r²SCAN+SOC gives CB electrons in beryllium phosphide (BeP2) (P41212, #92) a Seebeck coefficient at 900 K and a carrier concentration of 1e+18 cm⁻³ of -669 uV/K, a Seebeck coefficient at 900 K and a carrier concentration of 1e+19 cm⁻³ of -471 uV/K, a Seebeck coefficient at 900 K and a carrier concentration of 1e+20 cm⁻³ of -275 uV/K and a Seebeck coefficient at 900 K and a carrier concentration of 1e+21 cm⁻³ of -104 uV/K.
r²SCAN gives the Pd-Pt-Ag compound Pd2PtAg (Cmmm, #65) a plasma energy ħω_p along a of 5.8 eV, an ω_p (E ∥ b) of 5.9 eV and an ω_p (E ∥ c) of 7.4 eV.